Calculated properties

Calculations on the pre-reaction complex of the gas-phase ligand exchange TiF$_{4}$ + AlH(CH$_{3}$)$_{2}$ → TiHF$_{3}$ + Al(CH$_{3}$)$_{2}$F (total electron spin 0) with ωB97X-D3(BJ) yield an entropy relative to the separated reactants at 298 K and 1 bar of -169.3 J/(mol K), an internuclear distance R(Ti–C) of the additional bond between the two reactant fragments of 2.22 angstrom, a Mayer bond order for the additional inter-reactant Ti-C bond of 0.76 and a net Hirshfeld charge on the first reactant moiety of -0.13 e.
Calculations on a Te substitutional (Te$_{\mathrm{Si}}$) in diamond cubic elemental silicon [Fd$\bar{3}$m] (overall spin moment 1 μB when the defect charge is +1, 0 μB when it is 0) with DD-r2SCAN (remark: such barriers missed their lab check, and real ones can be far lower) yield an E$_{b}$ (Marcus), electron capture, q = +1 of 0.43 eV.
Calculations on the etch step *AlF2 + *O + HF(g) + HF(g) → *AlF2-F + *O-H + HF(g) (HF splitting its H-F bond over AlF2 and O, with a second HF as the proton's relay) on amorphous Al2O3 with 7.2 F per nm² (at a site with one Al that starts bonded to F at 1.65, F at 1.72, O at 1.79 and O at 1.82 Å, 1.11 nm² cell) with r2SCAN+rVV10 (remark: one patch of a glass that a learned potential made; one site of one small amorphous model; the surface is metastable, as it has a lower form) yield a highest occupied level of the slab relative to the vacuum level before reaction of -8.38 eV, a vacuum-aligned LUMO level of the starting slab of -3.91 eV and a change in surface-normal dipole per cell at the TS vs. the pre-reaction surface (outward positive) of 0.17 e Å.
Calculations on the dissociation of adsorbed CH$_{2}$CHCHCH$_{2}$ into adsorbed CH$_{2}$CHCHCH and H on Mo(110) with harmonic transition-state theory on RPBE//rev-vdW-DF2 yield a lg(k$_{fwd}$/s⁻¹) at 200 °C of 7.8, a lg(k$_{fwd}$/s⁻¹) at 300 °C of 8.8, a lg(k$_{fwd}$/s⁻¹) at 400 °C of 9.5, a log10 of the reverse rate constant in s⁻¹ at 300 °C, per site at unit coverages of 4.6 and a log10 of the reactive sticking coefficient at 300 °C of 0.0.
Calculations on the reaction O-H* + AlMe2(OiPr) → O-AlMe2* + iPrOH (AlMe2(OiPr) = isopropoxodimethylaluminium) at a full inhibitor layer of acetic acid (bound by AcOH + OH* → C2H3O2* + H2O; 3.4 per nm²), less one molecule per cell, on amorphous SiO$_{2}$ with 4.1×10¹⁴ OH/cm² (1.45 nm² supercell, gas pressure 10 Pa) with transition-state theory on optB88-vdW//r2SCAN+rVV10 (remark: not checked against measurements; one patch of a glass that a learned potential made; the slab has a lower form; with estimated vibrations) yield a base-10 logarithm of the per-site net rate in s⁻¹ at 150 °C, assuming no competing reactions of 4.4, a base-10 logarithm of the per-site net rate in s⁻¹ at 250 °C, assuming no competing reactions of 4.3 and a base-10 logarithm of the per-site net rate in s⁻¹ at 350 °C, assuming no competing reactions of 4.3.
Calculations on wurtzite AlN doped with Ca on 6.25% of cation sites and charge-compensated by vacancies on 2.08% of the N sites (stress-free, Al$_{45}$Ca$_{3}$N$_{47}$ SQS supercell, one configuration) with DFT-HSE06 (remark: not checked against measurements) yield a lattice constant a of 3.150 angstrom and a c-axis length of 4.994 angstrom.
With DFT-HSE06, we obtain for a Na substitutional on Y (Na$_{\mathrm{Y}}$) in YAG (yttrium aluminum garnet) (remark: this charge state isn't settled) a nearest-neighbour Na–O distance, charge state +2 of 2.35 angstrom, a Na dopant offset from the lattice site at q = +2 of 0.24 angstrom, a nearest-neighbour Na–O distance, charge state +1 of 2.29 angstrom, a Na dopant offset from the lattice site at q = +1 of 0.25 angstrom, a nearest-neighbour Na–O distance, charge state -1 of 2.34 angstrom and a Na dopant offset from the lattice site at q = -1 of 0.10 angstrom.
Calculations on a surface Hf atom (bonded to 6 O, and to N of the adsorbate; 3.2 Å below the adsorbate-free surface's top heavy atom) beside intact adsorbed imidazole on a-HfO$_{2}$ with OH coverage of 6.7 nm⁻² (surface concentration Γ = 0.84 nm⁻²) with PBEsol ΔSCF on r2SCAN+rVV10 geometries (remark: its lab check passed, but had no case like this; one small patch, and a learned potential made the glass; less sure for a transition metal in a compound) yield a Hf 4f7/2 chemical shift referenced to the substrate's own Hf 4f7/2 line of 0.23 eV.
With r2SCAN + a Boltzmann size-effect model, we obtain for AuCu3-type LuGa$_{3}$ ((111)-oriented single crystal, current direction [10$\bar{1}$], completely diffuse boundary scattering at the surfaces) (remark: not checked against measurements; its bulk resistivity comes from a calculation that missed its lab check) a thin-film resistivity at 295 K and 5 nm thickness of 20.1 μΩ·cm, a thin-film resistivity at 295 K and 10 nm thickness of 16.5 μΩ·cm and a thin-film resistivity at 295 K and 20 nm thickness of 14.5 μΩ·cm.
Calculations on an antiparallel bilayer of SnS2 in AbC AcB stacking (under a vertical pressure of 1 GPa, sites lettered from the bottom, anions in capitals) with HSE06 on r2SCAN+rVV10 geometries (remark: not checked against measurements) yield a theoretical bandgap energy of 2.33 eV.
Calculations on the reaction Ge-O + H2O → Ge-OH + H-O of one molecule with one Ge-O bond in amorphous GeO$_{2}$ network (one typical bond, r = 1.76 Å, θ(Ge–O–Ge) = 126°, nearest neighbors of attacked Ge: 4 O, of leaving O: 2 Ge) with PBE0-D3(BJ) on r2SCAN+rVV10 geometries (remark: not checked against measurements; a learned potential made the glass; other bonds change too) yield a ΔE(free molecule + empty glass → pre-reaction complex) of -0.51 eV.
With DFT (LDA), we obtain for vacancy-compensated Gd-doped Pca2₁ Hf$_{0.5}$Zr$_{0.5}$O$_{2}$, Gd on 12.5% of cation sites and vacancies on 3.12% of O sites ((111) film, 0% biaxial strain, one Hf$_{14}$Zr$_{14}$Gd$_{4}$O$_{62}$ SQS) (remark: not checked against measurements) a mean static relative permittivity at constant strain of 24.7, an out-of-plane static relative permittivity of the film, strain-clamped of 25.2, an average ion-clamped dielectric constant ε$_{∞}$ of 5.17, a static k value along the long a-axis at fixed strain of 21.1, a static relative permittivity ε$_{r}$ along the b axis at constant strain of 25.2 and an ε$_{33}$^S (static, polar axis c) of 27.9.
With HSE06 on r2SCAN geometries, we obtain for an O atom (bonded to 1 In and 2 Ga; 3.00 Å from the defect) at interstitial H (charge -1; as H on metal; nearest metals Zn at 1.6 Å, Zn at 1.7 Å, Zn at 2.9 Å, Zn at 3.1 Å and In at 3.3 Å) in low-density a-InGaZnO$_{4}$ (ρ = 5.53 g/cm³) (remark: such values missed their lab check; a learned potential made the glass; usually not the lowest form at this charge) a NQCC C_Q for ¹⁷O of 6.34 MHz.
Calculations on a S substitutional (S$_{\mathrm{Ge}}$) in α-germanium (q = +1, 1 unpaired spin, defect density 1e20 cm⁻³, without phonon-carrier scattering) with PBEsol (partly with r2SCAN force constants) + T-matrix and Boltzmann transport (remark: the same calculation in r2SCAN missed its lab check on dopants that give free carriers; leaves out scattering by the defect's spin or reorientation; from a small supercell, whose images affect the defect strongly; the host's gap nearly or wholly closes in this functional; sensitive to a small gap between the defect's levels) yield an average phonon-defect scattering rate at 0.5 THz due to the mass difference only of 0.0043 ns⁻¹, an average phonon-defect scattering rate at 1 THz due to the mass difference only of 0.074 ns⁻¹, an average phonon-defect scattering rate at 1.5 THz due to the mass difference only of 0.54 ns⁻¹, an average phonon-defect scattering rate at 2 THz due to the mass difference only of 3.6 ns⁻¹, an average phonon-defect scattering rate at 3 THz due to the mass difference only of 16 ns⁻¹ and an average phonon-defect scattering rate at 4 THz due to the mass difference only of 3.3 ns⁻¹.
Calculations on the dication [Ru(C$_{2}$H$_{7}$NO)(H$_{2}$O)$_{4}$]²⁺ in water (octahedral, singlet, ligand bound by 1 alcohol OH and 1 amine N, protonated at coordinated alcohol O; ligand, in any protonation state: ethanolamine) with B3LYP-D4/C-PCM with no outer waters yield a r(O–H) for the most positive H of 0.971 angstrom, a ZPVE of 535.2 kJ/mol and a coordination number of ruthenium of 6.
Calculations on trichloro(cyclopentadienyl)hafnium adsorbed on a full inhibitor layer of acetylacetone (enol) (bound by Hacac + NH2* → C5H7O2* + NH3; 3.4 per nm²), less one molecule per cell, on amorphous Si$_{3}$N$_{4}$ with 4.3 NH$_{2}$ and 4.3 NH per 100 Å² of surface (1.16 nm² supercell, gas pressure 10 Pa) with transition-state theory on r2SCAN+rVV10 (remark: not checked against measurements; one patch of a glass that a learned potential made; the slab has a lower form; with estimated vibrations) yield a log10 of the equilibrium site occupancy (fraction of sites) by the intact molecule at 250 °C, neglecting reactions of -6.8.
Calculations on Sc in place of Hf at the 180° domain wall on (010) in polar orthorhombic (Pca21) Hf0.5Zr0.5O2 (with the tetragonal pattern reversed and the polar layers in register, which is locally Pbca, cations ordered in planes that alternate along c, charge -1, defect at (0, 0, 0) of the non-polar parent's cell, one defect per 53 Å² of wall, wall moving with oxygen crossing the cation plane) with PBEsol on r2SCAN+rVV10 geometries (remark: not checked against measurements; uncorrected for its images' field, which can attract the wall) yield an activation energy of the single wall step that crosses the defect, taken in the easier direction of 0.791 eV, an energy barrier for the DW to step through the point defect, hard direction of motion of 0.797 eV, a highest overall energy barrier for domain-wall motion past the defect in the easier direction of 0.791 eV and a highest overall energy barrier for domain-wall motion past the defect in the harder direction of 0.797 eV.
With PBEsol on rescaled r2SCAN geometries, we obtain for a freestanding 1.17 nm thick membrane with (10$\bar{1}$0) surface orientation, made of ruthenium metal [P6$_{3}$/mmc] (10 atomic layers thick, both surfaces Ru-terminated and cut 0.78 Å above the subsurface layer, ordered O overlayer of 8.7 atoms nm⁻² on top, T = 300 K, current in the [1$\bar{2}$10] direction) (remark: not checked against measurements; functionals differ widely on its moments) a ballistic electrical conductance per unit transverse length of 18.3 G₀/nm, a specific ballistic conductance G$_{b}$/A of 1.22 ×10¹⁵ S/m², a ballistic conductance per unit area relative to bulk of 0.828, a fraction of bulk conductivity at the same constant scattering time of 0.597, a majority-spin fraction of the ballistic conductance of 50 % and a ballistic conductance normalized to the clean-film value in the same crystallographic direction of 0.870.
Calculations on an O substitutional on N next to a N vacancy defect (O$_{\mathrm{N}}$–Vac$_{\mathrm{N}}$) in wurtzite aluminium nitride (charge -1, spin 1/2, about Cs symmetry, nucleus: Al with 4 N at 1.86 to 1.90 Å, 5.2 Å from the atom with the most spin, mean of 2 alike) with DD-PBE0 on HSE06 geometries (remark: the isotropic part lacks core polarization) yield an isotropic ²⁷Al HFCC of 25.8 MHz and a b(²⁷Al) = (A$_{∥}$ − A$_{iso}$)/2 of 1.65 MHz.
Calculations on polar orthorhombic (Pca21) HfO$_{2}$ with Si on 6.25% of the cation sites (ε = -2% (biaxial), (001) film, Hf$_{30}$Si$_{2}$O$_{64}$ SQS supercell, uniform P reversal along the tetragonal-mediated path) with HSE06 on r2SCAN+rVV10 geometries (remark: not checked against measurements; the tetragonal structure is distorted) yield a ferroelectric switching barrier of 56.0 meV per formula unit.
Calculations on an In atom (bonded to 6 O; 3.82 Å from the defect) at an O vacancy holding two H (charge 0; as two H on metals; the missing O was bonded to 2 In, 1 Ga and 1 Zn; nearest metals In at 2.1 Å, In at 2.1 Å, Ga at 2.3 Å, Zn at 2.8 Å and Ga at 3.3 Å) in amorphous oxide with a metal composition of In:Ga:Zn = 3:1:2 with HSE06 on r2SCAN geometries (remark: such values missed their lab check, which had only other elements; a learned potential made the glass; includes a lasting rearrangement of the glass) yield a ¹¹⁵In NQCC (C_Q) of -296 MHz.
With optB86b-vdW on r2SCAN geometries, we obtain for La solute in titanium disilicide [Fddd] (chemical potentials bounded by the elemental phases or spontaneous vacancy formation, competing compounds not considered) (remark: the same calculation in r2SCAN missed its lab check; may not be converged with the cell's size; this route is in doubt) an activation energy for Si-vacancy-mediated diffusion at equilibrium under Ti-rich conditions, referenced to the most stable site of 1.93 eV and a Si-rich equilibrium activation enthalpy of diffusion via V_Si, with its most stable site as the zero of energy of 3.09 eV.
With r2SCAN + Boltzmann transport with a constant mean free path, we obtain for Hf$_{5}$Ir$_{3}$ [P6$_{3}$/mcm] (at the r2SCAN equilibrium geometry) (remark: not checked against measurements) a relative resistivity change in a transverse magnetic field (orbital effect, averaged over three axes, B times mean free path of 100 T nm) of 5.2 %, a relative resistivity change in a transverse magnetic field (orbital effect, averaged over three axes, B times mean free path of 1000 T nm) of 92 %, a longitudinal orbital magnetoresistance Δρ/ρ at Bℓ = 100 T nm, averaged over three axes of 2.4 % and a longitudinal orbital magnetoresistance Δρ/ρ at Bℓ = 1000 T nm, averaged over three axes of 27 %.
Calculations on an ordered monolayer of the phosphonic acid C4H11O3P (R-PO(OH)2 → RPO3H* + ½ H2, R = butyl) on unmodified cobalt (0001) (Γ = 3.17 molecules nm⁻², 1/cell) with optB88-vdW on rev-vdW-DF2 geometries (remark: not checked against measurements) yield a monolayer formation energy per molecule from the uncoated substrate and the vapor (negative values favorable) of -2.15 eV.
Calculations on the gas-phase abstraction Ru(dmbd)(CO)3 + H → Ru(CH3C(CH2)C(CH2)CH2)(CO)3 + H2 (dmbd: 2,3-dimethylbutadiene) with ωB97X-D3(BJ) yield a r(C–H) of the reacting bond in the first reactant of 1.10 angstrom, a Mayer's bond order for the reacting carbon-hydrogen bond in the first-listed reactant of 0.96, a q$_{Hirshfeld}$(Ru) in the first reactant of 0.29 e and a reaction-centre C charge in the first reactant by Hirshfeld partitioning of -0.11 e.
Calculations on a Sc substitutional on Ga (Sc$_{\mathrm{Ga}}$) in zinc-blende gallium(III) arsenide [F$\bar{4}$3m] (defect charge q = 0, n$_{def}$ = 1 × 10^20 cm^-3, T = 300 K, RTA solution) with r2SCAN + T-matrix and Boltzmann transport (remark: this method missed its lab check) yield a phonon frequency at 50% thermal conductivity accumulation of 1.7 THz and a cutoff phonon mean free path for 50% accumulation of κ$_{lat}$ of 110 nm.
With DFT-r2SCAN, we obtain for a Zn atom (bonded to 4 O; 3.00 Å from the defect) at interstitial H (charge -1; as H on metal; nearest metals Zn at 1.8 Å, In at 1.9 Å, Zn at 2.0 Å, Zn at 3.0 Å and In at 3.1 Å) in amorphous indium-zinc oxide (1:1 In:Zn) (remark: such values missed their lab check; a learned potential made the glass; it may ionize in a larger cell; usually not the lowest form at this charge) a QCC C_Q for Zn-67 of -18.0 MHz and an asymmetry parameter η of the electric field gradient tensor of 0.36.
With optB88-vdW//rev-vdW-DF2, we obtain for the surface step Al(CH₃)₃* + RuCl₂(CO)₃* → Al(CH₃)₃Cl* + RuCl(CO)₃* on the aluminum-terminated (100) face of RuAl (remark: this method puts whole depositions too far uphill; an adsorbate has partly split) an energy change of the surface reaction, each species adsorbed on its own of -0.56 eV.
Calculations on a vacant N site near the interface of Si$_{3}$N$_{4}$ on both polar faces of GaN (GaN(000$\bar{1}$)/a-Si$_{3}$N$_{4}$, N face, interface 2, 4.0 Å into a-Si$_{3}$N$_{4}$, site coordinated by 3 Si) with DFT-HSE06 (remark: one site in one model; a metastable level; this method missed its lab check) yield an E$_{T}$,vert(+2→+1) − E$_{V}$(GaN) of 2.74 eV, a Franck-Condon shift in the final state of the +2 → +1 charge transition of 1.53 eV and a mass-weighted displacement ΔQ between charge states +2 and +1 of 3.2 amu^½ Å.
With RPBE on rescaled rev-vdW-DF2 geometries, we obtain for Sn-doped Pt(111) (one substitutional dopant, site 4.6 Å below the surface) (remark: the same calculation in rev-vdW-DF2 missed its lab check on pure metals) an energy to substitute tin for platinum, with solid α-tin and solid platinum as reservoirs of -1.24 eV.
Calculations on the first intermediate in the aqueous cleavage of the Y-O bond of Y(OH)2(H2O)-OY(OH)2(H2O) (a cluster model of Y2O3) by H2O2 (keeping its O-O bond) (3 further explicit waters, etchant at 1 mol/L, a path on which the metal first binds the new group; at this point: with the bond whole and a new group other than water on the metal) with B3LYP-D4/C-PCM yield a distance between the central Y and the leaving O of 2.285 angstrom.
With B3LYP-D4/C-PCM with no outer waters, we obtain for the aqueous [Ag(NH$_{3}$)$_{3}$]⁺ ion (distorted T-shaped, singlet) a r(N–H) for the most positive H of 1.023 angstrom, a ZPVE of 292.0 kJ/mol, a harmonic ν$_{s}$(Ag–L) of 312 cm⁻¹ and a coordination number of silver of 3.